Simulation summary

[r²SCAN] NaRb2CsF4 in Imm2: lowest optical phonon at the zone centre (negative if imaginary) = 21.07 cm⁻¹, mean electronic relative permittivity = 2.072, long-wavelength refractive index (mean over directions) = 1.439